film of AgInS2(110) on DyCl3(010) by r²SCAN+rVV10 → work of separation 0.18 J/m², shortest distance across 3.37 Å, interface dipole 0.23 eV
film of Ir2P(110) on BP(110) by r²SCAN+rVV10 → shortest distance across 2.00 Å, interface dipole 0.04 eV